Calculated properties

We ran ωB97M-V//ωB97X-D3(BJ) on the gas-phase dissociation IrI(CO)3⁺ → IrI(CO)2⁺ + CO (remark: not checked against measurements) and found that its E<sub>diss</sub> at 0 K is 1.90 eV.
When the gas-phase dissociation Te(OH)(OiPr)⁻ → Te(OiPr) + OH⁻ is calculated with ωB97M-V//ωB97X-D3(BJ) (remark: not checked against measurements), the E<sub>diss</sub> at 0 K is 2.22 eV.
We ran ωB97M-V//ωB97X-D3(BJ) on the gas-phase dissociation Ir(dmae)⁻ → Ir + dmae⁻ (dmae: 2-dimethylaminoethoxo) (remark: not checked against measurements; a ground state's spin is unsure) and found that its E<sub>diss</sub> at 0 K is 2.19 eV.
When the gas-phase dissociation SnCpMe3⁺ → SnCpMe2⁺ + CH3 is calculated with ωB97M-V//ωB97X-D3(BJ) (remark: not checked against measurements), the E<sub>diss</sub> at 0 K is 1.38 eV.
When the gas-phase dissociation SiCl3(OSiMe3)⁺ → SiCl3⁺ + OSiMe3 is calculated with ωB97M-V//ωB97X-D3(BJ) (remark: not checked against measurements), the E<sub>diss</sub> at 0 K is 4.07 eV.
We ran ωB97M-V//ωB97X-D3(BJ) on the gas-phase dissociation GaMe2(NHtBu)⁻ → GaMe2 + NHtBu⁻ (remark: not checked against measurements; the ion is at best metastable) and found that its E<sub>diss</sub> at 0 K is 2.71 eV.
When the gas-phase dissociation SeCl(NHMe)⁻ (in loosely held pieces) → Se(NHMe) + Cl⁻ is calculated with ωB97M-V//ωB97X-D3(BJ) (remark: not checked against measurements), the E<sub>diss</sub> at 0 K is 0.82 eV.
When the dissociation of CHFCl⁻ into CHF and Cl⁻ in the gas phase is calculated with ωB97M-V//ωB97X-D3(BJ) (remark: not checked against measurements), the E<sub>diss</sub> at 0 K is 1.00 eV.